Calculations on HfCuZn11 (C2/m) with DFT (r2SCAN) yield a minimum Cu–Zn interatomic distance of 2.48 Å, a minimum Zn–Zn interatomic distance of 2.51 Å and a minimum Hf–Zn interatomic distance of 3.00 Å.